Within r²SCAN, of the electrons alone, Br2Cs3I4La (P2_1/c) is found to have a refractive index anisotropy (Δn) of 0.022 and a refractive index (RI) of 1.723.

Within r²SCAN, K5AuO2I2 (Pbam) is found to have a net spin moment of 0.00 Bohr magnetons per atom.